DFT results

Within G₀W₀@r2SCAN, with the vacuum from r2SCAN, the (001) surface of Cs2Rb2BaSrTh2O8 (P2) (remark: about 1.6 eV more on a face of like energy) is found to have an electron affinity by G0W0 of -2.20 eV and an ionisation energy by G0W0 at the most stable face of 2.88 eV.